{"compound": "Co2RhNi2Al5", "space_group": "Amm2", "method": "LDA", "computed bandgap energy [eV]": 0.00}
{"compound": "Pd13Tl9", "space_group": "P-3m1", "system": "v_Pd^{0} defect (site 2 of 4), 44-atom simulation cell", "method": "PBEsol", "DOS near E_F (about ±0.4 eV) [states/eV per atom]": 0.385}
{"compound": "SrNiSn3", "space_group": "I4mm", "system": "Ca_Sr defect, 1 of 5 replaced", "method": "PET-OMAD-S (machine-learned potential)", "substitution energy E_sub [eV]": 0.34}
{"compound": "Pt3In8Ga", "space_group": "Pm-3m", "system": "neutral Ga-on-Pt antisite, 24-atom cell", "method": "optB88-vdW", "DOS near E_F (about ±0.4 eV) [states/eV per atom]": 0.322}
{"compound": "Ca5Bi3", "space_group": "P63/mcm", "method": "TASK", "DOS near E_F (about ±0.4 eV) [states/eV per atom]": 0.220}
{"compound": "ZrRh2Cu", "space_group": "P4/mmm", "system": "C_i^{0} defect, vs. pure elements, 32 atoms/cell", "method": "PET-OMat-S (machine-learned potential)", "formation enthalpy [eV]": 0.10}
{"compound": "ordered AlP0.5As0.5", "space_group": "P-1", "method": "HSE06", "V/N [Å³/atom]": 16.9}
{"compound": "Cd3SSe2", "space_group": "Cc", "method": "HSE06", "shortest nearest-neighbor distance [Å]": 2.555}
{"compound": "Zr5P2S4", "space_group": "R-3m", "system": "v_Zr^{0} defect (site 3 of 3), vs. pure elements, 33 atoms/cell", "method": "r²SCAN-L", "remark": "doubtful: it includes the strain energy of another functional's geometry", "formation enthalpy [eV]": 5.10}
{"compound": "MnPdAu4Ni6", "space_group": "Pmm2", "method": "MACE-MPA-0 (machine-learned potential)", "transverse wave speed c_T in a polycrystalline solid [km s⁻¹]": 1.222, "θ_D^el [K]": 171.5}
{"compound": "In5AlAs6", "space_group": "Pm", "system": "As_In^{0} defect (site 3 of 5), vs. pure elements, 24 atoms/cell", "method": "PET-OMAD-S+D3(BJ) (machine-learned potential)", "formation enthalpy [eV]": 1.55}
{"compound": "CaNi2Cu4", "space_group": "I4/mmm", "system": "Al_Ni defect, 1 of 8 replaced", "method": "SevenNet-0 (machine-learned potential)", "substitution energy E_sub [eV]": -1.13}
{"compound": "CoFe", "space_group": "Pm-3m", "system": "(110)-oriented surface, 5.9 Å thick film", "method": "HSE06", "computed bandgap energy [eV]": 0.00, "expt.": "bulk CoFe (phase not stated): band gap = 0 eV (metallic, no gap)"}
{"compound": "Mg12RhIn3", "space_group": "P4/mmm", "system": "Al_In defect (site 2 of 2), 16.7% Al-doped", "method": "HSE06", "DOS near E_F (about ±0.4 eV) [states/eV per atom]": 0.378}
{"compound": "Mg5Rh6Sn", "space_group": "Cmmm", "method": "r2SCAN", "lattice constant a [Å]": 4.399, "lattice parameter b [Å]": 13.18, "unit-cell parameter c [Å]": 6.211, "density ρ [g/cm^3]": 7.911, "mean NN distance [Å]": 2.676, "shortest nearest-neighbor distance [Å]": 2.666}
{"compound": "MgZn4CdHg4Se4Te6", "space_group": "P1", "method": "PET-MAD-S 1.6+D3(BJ) (machine-learned potential)", "heat of formation [eV per atom]": -0.51}
{"compound": "TiRu2Si", "space_group": "Fm-3m", "system": "(110)-oriented surface, 10.5 Å thick film", "method": "HISS", "remark": "doubtful: it includes the strain energy of another functional's geometry", "specific surface energy [J/m2]": 3.21}
{"compound": "Fr3Bi", "space_group": "I4/mmm", "method": "HSE06", "remark": "doubtful: the gap is so narrow that the bands may be crossed or inverted", "computed bandgap energy [eV]": 0.04}
{"compound": "Ir4Co", "system": "(0001) film, about 11 Å thick ({111} on the underlying cubic axes), with Ru for the outermost Ir", "method": "HSE06", "DOS near E_F (about ±0.2 eV) [states/eV per atom]": 0.795, "degree of spin polarisation around E_F [%]": 2.86, "maximum site-projected spin moment [μB]": 2.184}
{"compound": "RhPd3Te6", "space_group": "R3", "system": "In_Pd defect (site 2 of 3), 1 of 12 replaced", "method": "rev-vdW-DF2", "remark": "doubtful: it includes the strain energy of another functional's geometry", "substitution energy E_sub [eV]": 0.28}
{"compound": "Hf2CrSi2", "space_group": "P4/mbm", "system": "(100)-oriented surface, 16.0 Å thick film", "method": "SOGGA", "net magnetic moment μ [Bohr magnetons per atom]": 0.19}
{"compound": "Mn2Ge", "system": "(10-10) film, about 14 Å thick, with Fe for the outermost Mn", "method": "r2SCAN", "remark": "doubtful", "work function [eV]": 4.47}
{"compound": "KSrRhH6", "space_group": "F-43m", "system": "neutral H interstitial, 36-atom cell, from the pure elements", "method": "HSE06", "remark": "doubtful: it includes the strain energy of another functional's geometry", "formation enthalpy [eV]": 1.53}
{"compound": "Pb3O4", "space_group": "Pbam", "system": "(100)-oriented surface, 13.6 Å thick film", "method": "LDA", "ionization energy [eV]": 6.55}
{"compound": "KTl2TaSe4", "space_group": "I-42m", "method": "TPSS", "heat of formation [eV per atom]": -0.78}
{"compound": "PtCu6", "space_group": "I4/mmm", "system": "(001) surface, 11.4 Å film", "method": "r2SCAN", "work function [eV]": 4.45}
{"compound": "NaBeP", "space_group": "P63/mmc", "system": "(11-20) surface, 7.3 Å film", "method": "PBEsol", "computed minimum direct band gap [eV]": 1.771}
{"compound": "BaSrHfS4", "space_group": "Cmmm", "method": "PET-OMat-S (machine-learned potential)", "heat of formation [eV per atom]": -1.88}
{"compound": "CuZn2GaSe4", "space_group": "R3m", "system": "neutral Cu vacancy, 32-atom cell, from the pure elements", "method": "PBEsol", "formation enthalpy [eV]": 0.59}
{"compound": "Rb3TeF", "space_group": "Pm-3m", "system": "As_Te defect, 1 of 7 replaced", "method": "r2SCAN", "lattice constant a [Å]": 5.516, "average of the 12 shortest interatomic distances from the doping site [Å]": 3.878, "ΔV_atom/V_atom [%]": -0.396}
{"compound": "H2MoO3Cl2", "space_group": "Pmn21", "system": "Ta substituting for Mo, 1 in 4", "method": "rev-vdW-DF2", "total magnetic moment per cell [μB]": 1, "maximum site-projected spin moment [μB]": 0.515}
{"compound": "FePt2Zn", "space_group": "P4/mmm", "system": "(110) surface, 5.9 Å film", "method": "WC", "net magnetic moment μ [Bohr magnetons per atom]": 0.90}